Simulation summary

rev-vdW-DF2 run on Q³ α-cristobalite SiO₂(101) surface (4.9 SiOH nm⁻²), band of the bend of OH bonded to Si (mixed with the rock of CH3 bonded to N; the higher in wavenumber of 2 such; one mode per cell) at the reacting site before the step O-Hf(C5H5)(NMe2)2* → O-HfH(C5H5)(NMe2)* + MeN=CH2 (earlier: HfCp(NMe2)3 binds at O-H and loses NMe2 as HNMe2), 1.6 nm² cell (remark: not checked against measurements) finished: infrared intensity per cell for polarization perpendicular to the surface = 69 km/mol
RPBE//r2SCAN+rVV10 run on bare a-InGaZnO₄, etch step *ZnCl + HCl(g) → *ZnCl-Cl + H (on 1 O) (HCl splitting its H-Cl bond; once the site has reacted with 1 HCl), at a site with one Zn that starts bonded to O at 1.96, O at 1.97, O at 2.05 and Cl at 2.30 Å, 1.16 nm² cell (remark: not checked against measurements; a barrierless path may exist; one patch of a glass that a learned potential made; the reference surface relaxed to a lower form) finished: reaction barrier measured from the adsorbed initial state = 0.17 eV, TS energy relative to isolated reactants = 0.13 eV, Ea (reverse) = 0.57 eV
B2GP-PLYP-D3(BJ)//ωB97X-D3(BJ) run on gaseous AgBr, name: silver monobromide (remark: not checked against measurements; includes a large, rough spin-orbit shift) finished: first adiabatic ionization energy = 9.28 eV
transition-state theory on rev-vdW-DF2//r2SCAN+rVV10 run on Ru(0001) (clean surface), pentakis(dimethylamido)tantalum adsorbed on a full inhibitor layer of bis(dimethylamino)dimethylsilane (bound by SiMe2(NMe2)2 → SiC6H17N2* + ½ H2; 1.9 per nm²), less one molecule per cell,, 1.57 nm² cell, gas at 10 Pa (remark: not checked against measurements; with estimated vibrations) finished: log10(equilibrium coverage) of the molecularly adsorbed species at 250 °C, as a fraction of sites and with reactions neglected = -6.7
PBEsol run on diffusion of the Co self-interstitial along the coincidence interface of B20 CoSi(001) with bcc Ta(110), matched at 6:15 surface cells, rotated by 1°, Ta strained by 2.7% and -3.2% (remark: the same calculation in r2SCAN missed its lab check; an idealized interface; not relaxed in its magnetic state; the interface was relaxed in a higher electronic state) finished: E_seg relative to the same defect in bulk CoSi (negative = bound) = -4.55 eV
PBEsol ΔSCF on r2SCAN+rVV10 geometries run on amorphous Al2O3 with 7.2 OH per nm², N atom (in C6H19AlN3; bonded to 2 C and Al, and to Al of the surface) of reacted Al(NMe2)3 (turned into C6H19AlN3 (with H from the slab, on Al and O)), coverage 0.90 per nm² (remark: its lab check passed, but had no case like this; one small patch, and a learned potential made the glass; the surface is metastable, as it has a lower form; other products may be lower) finished: EB(N 1s) (adsorbate-free surface E_vac = 0, calibrated to one experimental line) = 404.23 eV
r2SCAN+rVV10 run on polar orthorhombic (space group No. 29) ZrO₂ co-substituted with Al (6.25% of cation sites) and Ce (3.12% of cation sites) plus compensating O-site vacancies (1.56% of O sites), stress-free, one quasi-random Zr29Al2CeO63 cell, lowest unconstrained path found for polarization reversal in 32 formula units finished: V/N_cation at the transition state = 33.94 Å³, computed bandgap (at the transition state) = 2.20 eV
r²SCAN run on amorphous In-Ga-Zn-O (In:Ga:Zn = 3:1:2), O atom (bonded to 1 In and 3 Zn; 3.76 Å from the defect) at an O vacancy holding two H (charge 0; as two H on metals; the missing O was bonded to 2 In and 1 Ga; nearest metals Ga at 1.8 Å, In at 2.1 Å, In at 2.4 Å, Ga at 3.4 Å and Zn at 3.5 Å) (remark: not checked against measurements; a learned potential made the glass; with the core hole its sign may differ) finished: O 1s BE shift (initial state only) vs. mean O BE of the defect-free film = 0.14 eV, O 1s binding energy shift without final-state effects, relative to the same atom in the absence of the defect = -0.01 eV
r2SCAN+rVV10 run on polar o-phase (Pca21) ZrO₂ (111) film with 5 layers of metal ions and vacuum on both sides, polar axis c, with 1 × (O²⁻ added on the positive face and O²⁻ taken off on the negative face) per 46 Å² cell (remark: not checked against measurements) finished: average bond length of 2-fold coordinated O at the positive polar surface = 2.00 angstrom, mean net Bader charge of O coordinated to 2 metal atoms at the positive polar face = -1.30 e, average bond length of 3-fold coordinated O at the positive polar surface = 2.19 angstrom, mean net Bader charge of O coordinated to 3 metal atoms at the positive polar face = -1.36 e, average bond length of 4-fold coordinated O at the positive polar surface = 2.18 angstrom, mean net Bader charge of O coordinated to 4 metal atoms at the positive polar face = -1.35 e
r²SCAN run on Ni solute at the Σ5(310)[001] STGB in fcc Rh, substituting for Rh 2.9 Å from the boundary plane, one solute atom per 0.91 nm² (remark: this method missed its lab check) finished: segregation energy from substitutional solution in bulk rhodium (negative when the solute is bound) = -0.05 eV
LAK on r2SCAN geometries run on SiC (polytype 3C, space group F-43m, dopant N, C-site dopant occupancy 3.12%, concentration 1.5×10²¹ cm⁻³), periodic array of neutral dopants, at the undoped r2SCAN lattice, no spin-orbit coupling (remark: not checked against measurements) finished: rigid-band EF − E_CBM of the pure host at equal electron concentration = 0.627 eV, DOS at the Fermi level in the rigid-band approximation (undoped host, same electron density) = 4e+21 per eV per cm³
ωB97M-V//ωB97X-D3(BJ) run on gas-phase ion-pair formation e⁻ + Ni(CO)(N2) → Ni(N2)⁻ (as loosely held pieces) + CO⁺ + e⁻ (remark: not checked against measurements; unsure, as CCSD(T) disagrees; the double hybrid and the other functionals disagree) finished: 0 K thermochemical limit for the reaction = 15.43 eV
r2SCAN+rVV10 run on wurtzite ZnO with Li on 16.7% of the cation sites and Y on 16.7% of the cation sites, stress-free, one quasi-random Zn32Li8Y8O48 cell finished: volume/cation = 24.34 Å³, c/a lattice parameter ratio = 1.521, mean internal coordinate u = 0.3968
r2SCAN+rVV10 run on bare Mo(110) slab, surface Mo atom (bonded to 10 Mo, and to Si and C of the adsorbate; 0.1 Å above the adsorbate-free surface's top heavy atom) beside the adsorbed product of the step SiMe3* → SiMe2* + Me* (earlier: SiMe3(NMe2) dissociates at its bond to NMe2), coverage 0.89 per nm² (remark: the product may have lower forms) finished: shortest Mo–Mo bond length = 2.66 angstrom, length of the longest molybdenum–molybdenum bond = 3.21 angstrom, interatomic distance of the Mo-Si bond (substrate to adsorbate) = 2.65 angstrom, interatomic distance of the Mo-C bond (substrate to adsorbate) = 2.68 angstrom
B3LYP-D4/C-PCM with no outer waters run on [SiO(H₂SiO₄)(H₃SiO₄)(OH)]2− in water, tetrahedral, singlet, ligand bound by 2 O, protonated at O ×5; ligand, in any protonation state: silicate finished: shortest Si–O_lig distance = 1.645 angstrom, longest bond length from Si to the ligand's O = 1.677 Å, silicon–oxo bond distance = 1.581 angstrom, r(Si-OH) = 1.661 angstrom
PBEsol at r2SCAN's lattice run on Si (silicon), defect pair of a substitutional Se impurity and a substitutional N impurity, charge 0, C3v symmetry finished: N–Si separation averaged over 3 neighbours of the defect's nitrogen atom (64-site supercell, single-k-point sampling) = 1.837 angstrom